Calculated properties

DFT-HSE06 gives LiAgGeO3 (space group P212121) a Li–neighbour distance averaged over the 2 closest atoms of 1.967 angstrom.